Within r2SCAN, a slab cut parallel to the (0001) plane of SiO2 (silicon dioxide) (thickness of about 7 Å, with substitution of the outermost O by S) is found to have a valence band maximum below the vacuum level of 7.5 eV.